Computed values

## TaNbN2 [Imm2]
PBEsol results
density of states N(E) averaged over approximately E_F ± 0.2 eV: 0.081 states/eV per atom

## Hf3Nb3C4 [P3m1], at 16 GPa
LDA results
density of states N(E) averaged over approximately E_F ± 0.2 eV: 0.533 states/eV per atom